Simulation summary

MoPd2Au2 [P-3m1] | PBEsol | lowest zone-centre optic mode frequency (negative when imaginary): 32.93 cm-1
NiWSe4 [P2/c] | r²SCAN | lowest zone-centre optic mode frequency (negative when imaginary): -64.04 cm-1
As3B4GaPSb [P1, No. 1], -2.4% uniaxial strain along [100] | r²SCAN | lowest zone-centre optic mode frequency (negative when imaginary): 151.1 cm-1 | mean high-frequency relative permittivity: 10.49 | direction-averaged n(0): 3.240
InV2W [P4/mmm, No. 123], on the lattice of Ti2WIn | HISS (remark: doubtful) | lowest zone-centre optic mode frequency (negative when imaginary): 122.1 cm-1
ordered CGe0.5Si4.5 [P3m1, No. 156] | PET-MAD-S 1.6 (machine-learned potential) | lowest zone-centre optic mode frequency (negative when imaginary): 70.02 cm-1
Mo3Ni [Pm-3n, No. 223], on the lattice of Ta3Ni | HSE06 (remark: doubtful: the cells may be in different spin or electronic states, so their differences needn't come from the stated change) | lowest zone-centre optic mode frequency (negative when imaginary): -102.3 cm-1
Br5GaK4 [I4, No. 79] | PET-MAD-S 1.6 (machine-learned potential) | lowest zone-centre optic mode frequency (negative when imaginary): 33.27 cm-1
Mo2Pt2Se7Te [P3m1, No. 156] | rVV10 | lowest zone-centre optic mode frequency (negative when imaginary): 14.03 cm-1
hexagonal close-packed Ir | GFN1-xTB (tight binding) | lowest zone-centre optic mode frequency (negative when imaginary): 62.55 cm-1
ClHN2Sr4 [R-3m, No. 166] | r²SCAN | lowest zone-centre optic mode frequency (negative when imaginary): 44.10 cm-1 | mean high-frequency relative permittivity: 4.631 | direction-averaged n(0): 2.152 | linear birefringence (e-ray index minus o-ray index): -0.081
FeSb2 [I4/mcm] | r²SCAN (remark: doubtful) | lowest zone-centre optic mode frequency (negative when imaginary): 69.77 cm-1
HfN2Ti2 [Immm, No. 71] | PBEsol | lowest zone-centre optic mode frequency (negative when imaginary): 158.7 cm-1 | electron-phonon coupling constant λ: 0.304 | electronic mean free path at T = 300 K: 8.243 nm
CdSSeZn [Cm, No. 8], -0.5% biaxial strain in the (001) plane | r²SCAN | lowest zone-centre optic mode frequency (negative when imaginary): 40.63 cm-1 | mean high-frequency relative permittivity: 5.887 | direction-averaged n(0): 2.426
ordered AlP0.5Sb0.5 [R3m, No. 160] | r²SCAN | lowest zone-centre optic mode frequency (negative when imaginary): 80.15 cm-1 | average κL at 300 K: 38.05 W/m-K | 300 K lattice thermal conductivity (LTC) transverse to the c axis: 42.03 W/m-K | κph ∥ c at 300 K: 30.11 W/m-K | κl,avg (300 K, no isotope scattering): 39.02 W/m-K
Bi2CsF7 [Cmmm, No. 65], at 2.5 GPa | PBEsol | lowest zone-centre optic mode frequency (negative when imaginary): -76.12 cm-1 | mean high-frequency relative permittivity: 2.976 | direction-averaged n(0): 1.725
double perovskite Ba2O6SbSc, +0.75% biaxial strain in the (001) plane | N12 | lowest zone-centre optic mode frequency (negative when imaginary): 99.78 cm-1 | mean high-frequency relative permittivity: 4.399 | direction-averaged n(0): 2.097 | linear birefringence (e-ray index minus o-ray index): 0.003
Al6InN7 [R3m, No. 160], +1% uniaxial strain along [0001], other dimensions held | PBEsol | lowest zone-centre optic mode frequency (negative when imaginary): 66.49 cm-1
O2S [P1, No. 1], at 0.5 GPa | r2SCAN+D3(BJ) | lowest zone-centre optic mode frequency (negative when imaginary): 65.83 cm-1
Al2BGaP4 [R3m, No. 160], +2.4% biaxial strain in the (0001) plane, other dimensions held | r²SCAN | lowest zone-centre optic mode frequency (negative when imaginary): 81.81 cm-1
CNSi2Zr4 [P-3m1, No. 164] | PBEsol | lowest zone-centre optic mode frequency (negative when imaginary): 87.09 cm-1
AlAs2Ga5Sb4 [P3m1, No. 156] | PET-OMAD-S (machine-learned potential) | lowest zone-centre optic mode frequency (negative when imaginary): 29.70 cm-1
AsLa2Ni2P [P-6m2, No. 187] | MACE-MPA-0 (machine-learned potential) | lowest zone-centre optic mode frequency (negative when imaginary): 82.53 cm-1
TeZn [P3m1, No. 156] | HSE06 | lowest zone-centre optic mode frequency (negative when imaginary): 17.50 cm-1
O7TaY3 [Cmcm, No. 63] | r²SCAN | lowest zone-centre optic mode frequency (negative when imaginary): -68.49 cm-1 | mean high-frequency relative permittivity: 4.244 | direction-averaged n(0): 2.060
SrCaAu2Zn [Imm2] | PET-MAD-S 1.6 (machine-learned potential) | lowest zone-centre optic mode frequency (negative when imaginary): 54.92 cm-1
AgGa2Ti [P4/mmm, No. 123], on the lattice of ZrAgGa2 | HSE06 | lowest zone-centre optic mode frequency (negative when imaginary): 83.72 cm-1
AlBGaP3 [P3m1, No. 156] | PBEsol | lowest zone-centre optic mode frequency (negative when imaginary): 82.82 cm-1
RbBrF6 [R-3m], +3% biaxial strain in the (10-10) plane, other dimensions held | PET-OMat-S (machine-learned potential) | lowest zone-centre optic mode frequency (negative when imaginary): -67.17 cm-1
AlCd2 [Cmmm, No. 65], on the lattice of Zn2Al | r²SCAN | lowest zone-centre optic mode frequency (negative when imaginary): 110.0 cm-1
AlNi2 [I4/mmm, No. 139], on the lattice of Pt2Al | r²SCAN | lowest zone-centre optic mode frequency (negative when imaginary): 90.32 cm-1 | phonon-limited in-plane resistivity ρab at 300 K: 15.68 μΩ·cm | phonon-limited electrical resistivity ρc at 300 K: 17.40 μΩ·cm | electron-phonon coupling constant λ: 0.333 | electronic mean free path at T = 300 K: 6.088 nm
GeMg4Mn4Si3 [I4mm, No. 107], +1% uniaxial strain along [110] | r²SCAN (remark: not the ground state; doubtful: the cells may be in different spin or electronic states, so their differences needn't come from the stated change) | lowest zone-centre optic mode frequency (negative when imaginary): 125.6 cm-1
BaFe2PAs [I4mm], -1.5% uniaxial strain along [100] | PET-OMat-S (machine-learned potential) | lowest zone-centre optic mode frequency (negative when imaginary): 88.97 cm-1